Computed values

## Ir2 Se4 Zn1 (No. 12)
r²SCAN results
calculated band gap: 0.27 eV

## Sc2PoO2 (I4/mmm)
r2SCAN+rVV10 results
ρ: 6.59 g/cc
formation energy with respect to competing phases: 35 meV per atom
crystal binding energy relative to isolated atoms: 6.26 eV/atom

## C2 Sn2 Ti3 (No. 164)
GGA-PBE results
cell volume per atom: 15.2 Å3/atom

## grossite (CA2)
r²SCAN results
calculated band gap: 4.78 eV

## Pd1 Y3 (No. 62)
r²SCAN results
largest site-resolved magnetic moment: 0.07 μ_B
saturation magnetization: 0.07 T
abs(P(EF)): 7 %

## Al1 Be2 Li1 O4 (No. 166)
r²SCAN results
total magnetic moment per atom: 0.00 μB per atom

## tetragonal bismuthyl iodide
r2SCAN, averaged at 300 K results
average hole effective mass: 0.79 m_e

## Sr2NiNbO6 (R-3)
r²SCAN results
ρ: 5.86 g/cc
formation energy with respect to competing phases: 4 meV per atom
crystal binding energy relative to isolated atoms: 5.85 eV/atom
total DOS at the Fermi energy: 0.14 per eV per atom

## Cs2CuRhF6 (P-3m1)
r²SCAN results
cell volume per atom: 18.4 Å3/atom

## ZrAu5Al2 (P4/mmm), (001) surface
r²SCAN results
surface formation energy: 0.88 J/m2

## Pt/Ir/Ru(0001) at −0.6% strain, 300 °C, 10000 Pa
RPBE results
remark: counted from water less hydrogen
ΔE_O: 2.23 eV

## cubic sodium chlorate
HSE results
calculated band gap: 7.52 eV